- BaCuIn (Pnma): r2SCAN meta-GGA electron occupation of the 5p subshell per indium atom 2.8, occupied In 5p band center relative to the Fermi level -2.01 eV
- C19H15NO2S (P-1): r2SCAN+rVV10 computed bandgap energy 2.3 eV
- CoS2O6F2 (P-3): r2SCAN+U+rVV10 shifted to the HSE06 gap n_o(589 nm) 1.60, refractive index for 589 nm light polarised parallel to the c-axis 1.53
- NaMgCuH4 (P21/m): r2SCAN shifted to the HSE06 gap photon energy hν at the 1 per micron onset of direct absorption 4.01 eV, computed absorption onset energy minus bandgap 0.37 eV, photon energy hν at the 10 per micron onset of direct absorption 4.44 eV, α_direct at λ = 589 nm 0.00 per μm, theoretical maximum power conversion efficiency of a 0.5 μm thick solar cell from direct absorption 0.0 %
- Ba8Sb5Cl (I-4): r2SCAN+rVV10 splitting of the top two valence bands 0.00 eV
- Bi2Cu5B4O14 (P-1): r2SCAN meta-GGA T_C 36 K, MFA critical temperature T_c 74 K, T_CW 7.6 K, magnon bandwidth W 79 meV, spin stiffness D 228 meV Å², exchange stiffness constant 0.31 pJ/m
- La3Au2Ga9 (Immm): r2SCAN meta-GGA optical dielectric constant (real part, 633 nm) -2.6, imaginary part of the dielectric constant at a wavelength of 633 nm 29
- Cs2AcNp3O12 (C2/m): r2SCAN+U average partial charge on cesium by Bader partitioning 0.90 e, average partial charge on actinium by Bader partitioning 2.36 e, average partial charge on neptunium by Bader partitioning 2.88 e, average partial charge on oxygen by Bader partitioning -1.07 e